Compound	Symmetry	System	Theory	Remark	Result
gaseous FeCpCl(CO)	-	name: carbonylchloro(cyclopentadienyl)iron	binary-encounter-Bethe (BEB) theory on Hartree-Fock orbitals with an ωB97M-V threshold	not checked against measurements; Hartree-Fock's electronic state may differ from DFT's; a ground state's spin is unsure	Maxwellian-averaged ionization rate coefficient at an electron temperature of 2 eV 5.8e-16 m³/s; Maxwellian-averaged ionization rate coefficient at an electron temperature of 3 eV 4.1e-15 m³/s; Maxwellian-averaged ionization rate coefficient at an electron temperature of 5 eV 2.4e-14 m³/s; Maxwellian-averaged ionization rate coefficient at an electron temperature of 10 eV 1.2e-13 m³/s
wurtzite GaN with La on 33.3% of the cation sites	-	(0001) film at +3% biaxial strain, one quasi-random Ga32La16N48 cell	PBEsol	not checked against measurements	c-axis longitudinal acoustic velocity with piezoelectric stiffening 5.71 km/s
a-SiO$_{2}$ (4.1 OH/nm²)	-	MoCl5 adsorbed on a full inhibitor layer of tris(dimethylamino)(methyl)silane (bound by SiMe(NMe2)3 + H* → SiC5H15N2* + C2H7N; 1.4 per nm²), less one molecule per cell,, 1.45 nm² supercell, gas pressure 10 Pa	transition-state theory on optB88-vdW//r²SCAN+rVV10	not checked against measurements; one patch of a glass that a learned potential made; the slab has a lower form; with estimated vibrations	log10 of the equilibrium fractional coverage by the intact molecule at 400 °C, ignoring reactions -3.6
breaking of the Al-O bond by aqueous Cl⁻ in aluminum silicate modeled as the cluster Al(OH)$_{2}$(H$_{2}$O)-OSi(OH)$_{3}$	-	explicit solvation by 3 further H2O, 1 mol dm⁻³ etchant, mechanism in which the metal first coordinates the new ligand	PBE0-D3(BJ)/SMD//B3LYP-D4	this method missed its lab check; the change with temperature is unreliable; the metal has fewer neighbors than in many solids, so may react far more easily than its film; the metal may hold too few waters; ωB97M-V's barriers on metals are below measured ones; forms with a further bridge, which can be much lower, were left out	decadic logarithm of the Eyring–Polanyi rate per bond in s⁻¹ at 80 °C with etchant at 1 mol dm⁻³ 3.7
an O vacancy with added F near the interface of amorphous HfO2 on amorphous InGaZnO4	-	1.9 Å into the amorphous HfO2 from interface 1	HISS	one site in one model; includes a wider rearrangement of the stack; a lower structure may be missing; not checked against measurements	fluorine binding energy (positive when bound, relative to the free atom) for E$_{F}$ at the top of the valence band of amorphous InGaZnO$_{4}$ 0.95 eV; E$_{b}$(F) at E$_{F}$ = midgap of a-InGaZnO$_{4}$ (vs. free F atom, E$_{b}$ > 0 means bound) 2.73 eV; F binding energy with E$_{F}$ at the conduction band edge of a-InGaZnO$_{4}$ (free-atom reference, positive = bound) 4.51 eV
bcc W(110) with an ordered adlayer of one O atom per primitive surface cell	-	primitive surface cell	r²SCAN	the layer's order was imposed	average W-O bonding distance, added atoms to substrate atoms 2.05 Å
clean CoSi$_{2}$(111) with the surface stacking sequence Si/Co/Si	-	surface Co atom (bonded to 7 Si, and to Al of the adsorbate; 0.6 Å below the adsorbate-free surface's top heavy atom) beside intact adsorbed AlMe2(OiPr), θ = 0.91 nm⁻²	r²SCAN+rVV10	at best metastable, as a reacted form is lower	Co-Si bond length (min) 2.23 Å; largest bond length d(Co–Si) 2.33 Å; r(Co_surf–Al_ads) 2.61 Å
nitrogen substituting for oxygen in amorphous InGaZnO$_{4}$ generated with a cooling rate of 270 K/ps	-	O site with bonds of 1.83 Å to Ga, 2.02 Å to Zn, and 2.14 and 2.21 Å to In before substitution	DD-PBE0	a learned potential made the glass; not checked against measurements, and a related check on crystals missed; one site in one model	transition level ε(+/−) measured down from the CBM 1.66 eV; transition level ε(+/−) measured from the VBM 1.95 eV
the gas-phase dissociative electron attachment e⁻ + GaCl(NEt2) → GaCl⁻ + NEt2	-	-	r²SCAN-D4//ωB97X-D3(BJ)	not checked against measurements	thermochemical onset at 0 K 0.51 eV
one Nb atom on substrate-free monolayer 1H-WS$_{2}$ with one vacant W site	-	at the relaxed adatom position	r²SCAN+rVV10	-	Bader partial charge of niobium 1.69 e; Hirshfeld magnetic moment of Nb 0.11 μ_B; net spin moment 1 μ_B; shortest Nb-S distance 2.44 Å; shortest Nb-W distance 3.16 Å
clean Ru(0001) surface	-	reaction Hf(NMe2)4 → Hf(NMe2)3* + NMe2* (Hf(NMe2)4 = tetrakis(dimethylamido)hafnium) at a full inhibitor layer of diethyl sulfide (bound by Et2S → C2H5S* + C2H5*; 2.5 per nm²), surface cell area 1.57 nm²	r²SCAN+rVV10	not checked against measurements; a product has no bond to the surface, and might desorb; includes a rearrangement of the surface; the inhibitors move aside, over an unknown barrier	reaction energy to the adsorbed products, relative to the separated reactants 0.05 eV
the gas-phase dissociative ionization e⁻ + cyclopentanone → C5H7O⁺ (SMILES O=C1[CH]CCC1) (rearranged) + H + 2 e⁻	-	-	ωB97M-V//ωB97X-D3(BJ)	-	thermochemical onset at 0 K 11.34 eV
RuF(g) + e⁻ → Ru⁻(g) + F(g)	-	-	CCSD(T)//ωB97X-D3(BJ)	not checked against measurements; includes a large, rough spin-orbit shift; an atom's spin-orbit lowering may be too small	thermochemical onset at 0 K 3.23 eV
bixbyite In$_{2}$O$_{3}$	Ia-3	Mn at the In position ($\mathrm{Mn_{In}}$), charge 0, spin 2, on the In site with 6 O at a mean 2.19 Å, about C2 symmetry, nucleus: In with 6 O at 2.14 to 2.20 Å, 3.39 Å from the atom with the most spin, mean of 2 alike	HSE06	-	indium-115 quadrupole coupling constant eQV_zz/h 156 MHz; quadrupole asymmetry parameter 0.27; ∫(ρ↑ − ρ↓) dV over the atom's Voronoi cell 0.003 electrons; site-projected net spin of s character (PAW sphere) 0.001 electrons; p-projected spin magnetization within the atom's PAW sphere 0.002 electrons
SiCl2I adsorbed on Si/Ti-terminated C54-TiSi2(131) (axes a < b < c)	-	-	rev-vdW-DF2	this method missed its lab check	ΔE$_{form}$ (ref. HCl(g), SiH$_{4}$(g), HI(g), H$_{2}$(g)) -4.74 eV
Si(111) surface with each topmost Si atom bonded to one H atom	-	etch step (*Si)GeF3 + HCl(g) → *SiH + GeClF3(g) (HCl breaking the last Ge-Si back bond), cell area 1.15 nm²	HSE06-D3(BJ)//r²SCAN+rVV10	its k-points omit Γ, so the gap may be too wide	calculated thin-slab energy gap before the reaction step, taking surface states into account 1.85 eV; energy of the highest occupied state of the initial slab, referenced to vacuum -6.23 eV; vacuum-referenced lowest unoccupied eigenvalue of the slab prior to the step -4.38 eV; calculated thin-slab energy gap at the reaction saddle point, taking surface states into account 1.86 eV; calculated HOMO–LUMO gap of the thin slab after the step (including surface states, any gaseous product removed) 1.85 eV; highest occupied energy level of the slab relative to vacuum after the reaction step and removal of any gaseous product -5.30 eV
hexagonal GaN	P6$_{3}$mc	interstitial F atom at an edge-type threading dislocation (a-type), Burgers vector 1/3⟨11-20⟩, line along [0001], glide plane (1-100), core structure: 5/7 ring, one defect per 10.4 Å of line	r²SCAN	-	nearest-neighbour distance of F in the bulk, charge state -1 1.97 Å; Lowdin charge of F, bulk defect in charge state -1 -0.44 e
polar dissociation of an isolated AsFCl molecule to AsCl⁺ and F⁻ by electron impact	-	-	B2GP-PLYP-D3(BJ)//ωB97X-D3(BJ)	not checked against measurements	thermochemical onset at 0 K 9.88 eV
amorphous indium gallium zinc oxide with an atomic ratio of In:Ga:Zn = 3:1:1	-	In atom (bonded to 5 O at 2.03 to 2.30 Å), undefected host, quenched structure no. 4	LAK on r²SCAN geometries	such values missed their lab check, which had only other elements; a learned potential made the glass	C_Q (e²qQ/h) of ¹¹⁵In -197 MHz
the gas-phase reaction Ru(CO)5 → Ru(CO)4 + CO	-	-	ωB97M-V//PBE0-D3(BJ)	this method missed its lab check	bond dissociation enthalpy (BDE) at 298 K 127.0 kJ/mol; ΔG$_{r}$ at 298 K and 1 bar 78 kJ/mol; ΔG$_{r}$ at 500 K and 1 bar 44 kJ/mol; ΔG$_{r}$ at 700 K and 1 bar 11 kJ/mol
H-decorated O vacancy near the interface of amorphous HfO$_{2}$ on amorphous InGaZn$_{4}$O$_{7}$	-	within non-crystalline InGaZn$_{4}$O$_{7}$, 0.6 Å from interface no. 1	TASK	one site in one model; shallow levels aren't counted; the passivant doesn't stay bonded at the defect; a nearby site is lower; a lower state of another sort isn't counted; includes a wider rearrangement of the stack; its depth differs with its charge	q(E$_{F}$ = E$_{VBM}$), a-InGaZn$_{4}$O$_{7}$ 3 e; most stable charge state when E$_{F}$ lies at the CBM of a-InGaZn$_{4}$O$_{7}$ 1 e
CH$_{3}$CH$_{2}$CH$_{2}$CH$_{2}$ on Rh(211)	-	-	rev-vdW-DF2	-	net QTAIM charge on the adsorbate -0.15 e; Δφ on adsorption at 1.07 nm² per adsorbate -0.40 eV; wavenumber of the stiffest harmonic adsorbate mode 3002 1/cm
amorphous indium gallium zinc oxide with an atomic ratio of In:Ga:Zn = 1:3:6	-	O atom (bonded to 1 Ga and 3 Zn; 3.05 Å from the defect) at interstitial H (charge -1; as H on metal; nearest metals Ga at 1.6 Å, Zn at 2.0 Å, Zn at 2.1 Å, Zn at 3.2 Å and Zn at 3.3 Å)	r²SCAN	such values missed their lab check; a learned potential made the glass; usually not the lowest form at this charge	¹⁷O C_Q 2.54 MHz; η (EFG) 0.85
gas-phase reaction Hf(SiCl3)Cl3 → HfCl3 + SiCl3	-	-	a collision-limit estimate on ωB97M(2)//PBE0-D3(BJ)	not checked against measurements	common logarithm of an upper bound on the high-pressure-limit rate constant in s⁻¹ at 200 °C -10.2; common logarithm of an upper bound on the high-pressure-limit rate constant in s⁻¹ at 300 °C -5.0; common logarithm of an upper bound on the high-pressure-limit rate constant in s⁻¹ at 400 °C -1.4
Pca21-phase Hf$_{0.5}$Zr$_{0.5}$O$_{2}$ doped with 3.12% Gd and 3.12% Sc (cation-site basis) and containing 1.56% compensating O vacancies (O-site basis)	-	stress-free, single Hf$_{15}$Zr$_{15}$GdScO$_{63}$ special quasirandom structure, lowest-barrier path found without constraints for polarization reversal in 32 formula units	r²SCAN	not checked against measurements	ferroelectric switching barrier 38.2 meV per formula unit
gas-phase dissociative ionization e⁻ + SiF2(OEt) → SiF2⁺ + OEt + 2 e⁻	-	-	B2GP-PLYP-D3(BJ)//ωB97X-D3(BJ)	not checked against measurements; a structure keeps a stray imaginary mode	thermochemical onset at 0 K 13.56 eV
gaseous MoH(CO)2	-	name: dicarbonylhydridomolybdenum	ωB97M-V//ωB97X-D3(BJ)	not checked against measurements	ionisation energy (vertical) 7.75 eV; vertical electron affinity 1.14 eV
adsorbed NbF$_{4}$ on Si-terminated NbSi$_{2}$(10-12)	-	-	detailed balance with unit sticking on r²SCAN+rVV10//rev-vdW-DF2	the same calculation in rev-vdW-DF2 missed its lab check on binding energies; some starts fell apart, so it may be short-lived	log10 of the desorption rate constant in s⁻¹ at 200 °C -5.9; log10 of the desorption rate constant in s⁻¹ at 300 °C -1.9; log10 of the desorption rate constant in s⁻¹ at 400 °C 0.9
surface reaction SiCl$_{3}$F* → SiCl$_{2}$F* + Cl* on the Si-terminated IrSi(011) surface (axes b < a < c)	-	-	optB88-vdW//rev-vdW-DF2	the same calculation in rev-vdW-DF2 missed its lab check	reaction barrier measured from the adsorbed reactant 0.87 eV; transition-state energy referenced to the vapour-phase reactant 0.34 eV
wurtzite AlN	P63mc	Cl on N's site, charge -1, spin 1/2, about Cs symmetry, nucleus: N with 4 Al at 1.87 to 1.92 Å, 3.65 Å from the atom with the most spin, mean of 2 alike	PBEsol on HSE06 geometries	-	isotropic ¹⁴N hfcc 12.7 MHz; ¹⁴N anisotropic hyperfine constant b (A∥ = a + 2b) 1.03 MHz; ¹⁴N nuclear quadrupole coupling constant 0.28 MHz; ∫(ρ↑ − ρ↓) dV over the atom's Voronoi cell 0.029 electrons
thermal-mode ALD Ir on Ir(111) (precursor: IrF$_{6}$, co-reactant: SiH(CH$_{3}$)$_{3}$)	-	doses: 10 Pa for 2 s then 100 Pa for 10 s, with 5 s purges	a mean-field microkinetic model on optB88-vdW//rev-vdW-DF2 (worse than guessing on published processes)	this model missed its lab check; no growth of Ir, with solid C favoured; that may be false, as this functional puts deposition too far uphill	net number of Ir atoms deposited per unit area per cycle at 100 °C 0.00 atoms/nm²; net number of Ir atoms deposited per unit area per cycle at 200 °C 0.00 atoms/nm²; net number of Ir atoms deposited per unit area per cycle at 300 °C 0.00 atoms/nm²; net number of Ir atoms deposited per unit area per cycle at 400 °C 0.00 atoms/nm²
NH$_{2}$-covered N/Ti-terminated TiN(100)	-	supercell area of 1.07 nm²	rev-vdW-DF2	-	work function of the adsorbate-covered surface at 12.1 per nm² 2.99 eV; adsorbate Bader charge, averaged over the adlayer, at 12.1 adsorbates/nm² -0.49 e